Simulation summary

O vacancy with added N near the amorphous Al2O3/amorphous InGaZn4O7 interface, a-InGaZn4O7 side of interface 1, d = 6.4 Å
functional: HSE06
remark: one site in one model; not checked against measurements
energy required to remove the N atom to a free neutral atom at fixed defect charge 0: 3.31 eV
Eb(N) at EF = EC of a-InGaZn4O7 (vs. free N atom, Eb > 0 means bound): 4.86 eV

model SiOCH: methylated a-SiO2, 2.8 Si-CH3 nm⁻², 1.4 OH nm⁻², (cyclopentadienyl)trimethoxohafnium adsorbed, 1.45 nm² periodic slab model
functional: r2SCAN+rVV10
remark: not checked against measurements; one patch of a glass that a learned potential made; the slab may have a lower form
E_ads of the molecule (negative = bound): -1.13 eV